Simulation summary

## trigonal Ga₂NP (112̄0) surface (space group P3m1, trigonal), 7.1 Å film
PBEsol results
VBM depth below vacuum: 5.4 eV

## 3C-SiC (space group F-43m), (110) surface, 18.6 Å film, hydrogen-capped
rSCAN results
VBM depth below vacuum: 5.3 eV